DFT results

compound & symmetry & system & method & result \\
\hline
In8Te3Se3S2 & #156 & - & optB88-vdW & formation energy -0.48 eV per atom \\
TaNbGa6 & P4/mmm & +3% biaxial strain in the (001) plane & r²SCAN & a 3.903 Å; cell length c 8.578 Å; volumetric mass density 8.796 g/cc; mean nearest-neighbor separation 2.760 Å; shortest Ta–neighbor distance in the first coordination shell 2.760 Å; distance from Ta to its farthest first-shell neighbor 2.895 Å \\
NaAgF2 & #156 & - & PBE & V/N 14.2 Å^3/atom \\
HgZnS2 & #186 & - & MACE-MPA-0+D3(BJ) (machine-learned potential) & bulk modulus 67 GPa \\